Calculated properties

Compound; Space group; System; Functional; Substitution energy E_sub [eV]
AuGaZr; Pnma, #62; Pb_Ga center, 1 in 8; DFT-PBEsol; 1.68